First-principles data

Formula, Space group, Case, Theory, Remark, Result
triclinic C18H10Cl2N2O2, "P-1, #2", -, r²SCAN+rVV10, -, density of states effective mass for electrons 5.0 m0; effective density of states for electrons at T = 300 K 2.8e+20 cm^-3; gap to the next-higher conduction band 1.43 eV; m_h* 2.9 m0; hole DOS effective mass 2.5 m0; valence band effective density of states N_v at 300 K 1e+20 cm^-3
monoclinic Ba6PSSb2, "P2_1/c, #14", -, r²SCAN+rVV10, -, EFG V_zz (S) -1.50 ×10²¹ V/m²; quadrupole asymmetry parameter for sulfur 0.94; magnitude of C_Q(S) 2.51 MHz; highest NQR transition frequency for S 1.43 MHz
BaInCr2O8, P-3, -, r²SCAN+U, -, N(E_F) 0.42 per eV per atom
trigonal O8P2PaRb2, "P-3, #147", -, r2SCAN meta-GGA, -, magnetization M 0.08 μB per atom
trigonal AlIrO6Ru, "P-31c, #163", Mössbauer hyperfine parameters of 99Ru, r2SCAN meta-GGA, -, chemical isomer shift of Ru relative to ruthenium metal -0.17 mm/s; quadrupole coupling eQV_zz at the Ru site 0.25 mm/s; EFG V_zz (Ru) 3.20 ×10²¹ V/m²; quadrupole asymmetry parameter for ruthenium 0.00
monoclinic CdCl4NaTl, "P2_1/m, #11", -, r²SCAN+rVV10, -, average Na Bader charge 0.89 e; average Tl Bader charge 0.78 e; average Cd Bader charge 1.13 e; average Cl Bader charge -0.70 e
Sr2Cu3O4Cl2, I4/mmm, -, r2SCAN meta-GGA, -, density of states effective mass for electrons 1.9 m0; effective density of states for electrons at T = 300 K 6.5e+19 cm^-3; splitting between the lowest CB and the next like-spin CB 0.69 eV; energy separation to the opposite-spin conduction band minimum 0.04 eV; m_h* 1.4 m0; hole DOS effective mass 2.1 m0
BaBi4O6Cl2, I4/mmm, -, HSE06 hybrid DFT, -, calculated bandgap energy 0.41 eV
monoclinic IrK4O4, "C2/m, #12", -, r2SCAN meta-GGA, -, m* of holes at 2° from the a-axis 15 m0; m_h* along b 25 m0
cubic F6NiNp, "Fm-3m, #225", -, r²SCAN+U, -, average volume per atom 18.1 Å³ per atom
hexagonal As2MoSc6, "P-62m, #189", -, r2SCAN meta-GGA, -, magnitude of C_Q(As) 8.28 MHz; highest NQR transition frequency for As 4.14 MHz
trigonal CrGdO6S, "P-31c, #163", -, r²SCAN+U, -, magnetization M 0.00 μB per atom
orthorhombic As3Ca3OTa, "Pnma, #62", -, HSE06 hybrid DFT, -, calculated smallest valence-to-conduction band separation at the same k-point 1.95 eV; calculated electronic band gap E_g with SOC included 1.89 eV; calculated smallest direct gap including spin–orbit coupling (SOC) 1.92 eV
trigonal AgAuS4V2, "P-3m1, #164", -, r²SCAN + spin-orbit coupling, -, magneto-crystalline anisotropy energy density K_MCA 0.029 MJ/m³; magnetic anisotropy energy (MAE) 0.013 meV per magnetic atom
tetragonal Ga3GeLa2Ni4, "P-4m2, #115", -, r2SCAN meta-GGA, -, mass density 7.63 g/cm³
monoclinic AlSrZn11, "C2/m, #12", -, r2SCAN meta-GGA, -, "bare plasma frequency ω_pl 5.48 eV; v_F,rms 9.55 ×10⁵ m/s; bulk resistivity × electron mean free path 16.7 ×10⁻¹⁶ Ω m²; plasma frequency along the direction where it is lowest 4.65 eV; plasma frequency along the direction where it is highest 6.80 eV; product of bulk resistivity and mean free path (ρ_0λ) along the optimal axis 11.9 ×10⁻¹⁶ Ω m²"
orthorhombic Ag5Ga4, "Immm, #71", -, r2SCAN meta-GGA, -, small-sphere absorption in water over the 400–700 nm range 9.7 μm²/μm³; small-sphere absorption in water over the 700–1350 nm range 1.8 μm²/μm³
monoclinic S4VZr, "C2/m, #12", -, r²SCAN+rVV10, -, average interband ε₂ between 800 and 2500 nm 7.9
tetragonal Ga4Ti3, "I4/mmm, #139", -, r2SCAN meta-GGA, -, bulk modulus 120 GPa
monoclinic Cd3F8Tl2, "C2/m, #12", -, r2SCAN meta-GGA, -, EFG V_zz (Tl) -3.19 ×10²¹ V/m²; quadrupole asymmetry parameter for thallium 0.65
tetragonal Ga3Ta5, "I4/mcm, #140", -, r2SCAN meta-GGA, -, number of electrons in occupied 5d states per Ta atom 4.0; mean energy of the filled tantalum 5d states measured from the Fermi level -1.98 eV; number of electrons in occupied 4s states per Ga atom 1.0; mean energy of the filled gallium 4s states measured from the Fermi level -7.22 eV; number of electrons in occupied 4p states per Ga atom 2.4; mean energy of the filled gallium 4p states measured from the Fermi level -3.05 eV
cubic Cu6FeGeS8, "F-43m, #216", -, r2SCAN meta-GGA, "metallic, and in good metals electrons carry most of the heat", ratio of bulk modulus to shear modulus 2.99; longitudinal elastic wave velocity (v_l) 5.23 km s⁻¹; shear wave velocity 2.52 km s⁻¹; average sound speed v_avg 2.83 km s⁻¹; Debye temperature (Θ_D) 322 K; minimum lattice thermal conductivity 0.84 W m⁻¹ K⁻¹
cubic Au3Sb4Y3, "I-43d, #220", -, r2SCAN meta-GGA, -, ΔH_f -0.93 eV atom⁻¹
C4H6Cl2CuN2O2, Pc, -, r²SCAN+rVV10, -, average Cu Bader charge 1.08 e; average C Bader charge 0.75 e; average O Bader charge -1.24 e; average N Bader charge -1.31 e; average H Bader charge 0.38 e; average Cl Bader charge -0.63 e
triclinic O7Pb4Rb2, "P-1, #2", -, r²SCAN + spin-orbit coupling, -, valence-band spin splitting Δ_v 0.00 meV; valence-band linear Rashba/Dresselhaus spin-splitting coefficient 0.00 eV Å; conduction-electron spin splitting 0.00 meV; SOC-induced spin-splitting parameter α (conduction band) 0.00 eV Å
tetragonal Ag2GeMnTe4, "I-42m, #121", -, r²SCAN+rVV10, -, electron effective mass in the ab plane 0.17 m0; electron m* (∥ c) 0.21 m0
Li2NiCo(PO4)2, P21/m, -, HSE06 hybrid DFT, -, maximum absolute site-projected moment within Co spheres 2.63 Bohr magnetons; maximum absolute site-projected moment within Ni spheres 1.74 Bohr magnetons
CrSnTaO6, P-31c, -, HSE06 hybrid DFT, -, maximum absolute site-projected moment within Cr spheres 2.53 Bohr magnetons
Ba2ZnV2O8, P21/c, -, r2SCAN meta-GGA, -, number of electrons in occupied 5p states per Ba atom 5.9; barycentre of the filled part of the Ba 5p band referenced to the valence band edge E_v -9.81 eV; number of electrons in occupied 3d states per Zn atom 9.9; barycentre of the filled part of the Zn 3d band referenced to the valence band edge E_v -4.19 eV; number of electrons in occupied 3d states per V atom 3.0; barycentre of the filled part of the V 3d band referenced to the valence band edge E_v -2.60 eV
orthorhombic NiRhSc, "Imma, #74", -, r2SCAN meta-GGA, -, average volume of scandium atoms by Bader partitioning 10.8 Å3; average volume of nickel atoms by Bader partitioning 14.0 Å3; average volume of rhodium atoms by Bader partitioning 19.5 Å3
monoclinic C12H18N2O4, "P2_1, #4", -, r²SCAN+rVV10, -, energy above the ground-state hull 225 meV per atom; cohesive energy (E_coh) 4.57 eV atom⁻¹; mass density 1.44 g/cm³
orthorhombic Ce2Cl2FN, "Ibam, #72", -, r²SCAN+U, -, shear modulus μ 31.1 GPa; Young's modulus E 80.9 GPa; Poisson ratio (ν) 0.30; mass density 5.36 g/cm³; bulk modulus of elasticity 67.0 GPa; elastic anisotropy index Aᵁ 0.45